Computed values

[GGA-PBE] monoclinic Ba2F3N3Ti2 in No. 8: shortest F–neighbor distance in the first coordination shell = 2.071 angstrom, longest F–neighbour distance in the first coordination sphere = 2.148 angstrom
[GGA-PBEsol] NaCoZr2F11 in C2/m: shortest F–neighbor distance in the first coordination shell = 1.944 angstrom, longest F–neighbour distance in the first coordination sphere = 2.505 angstrom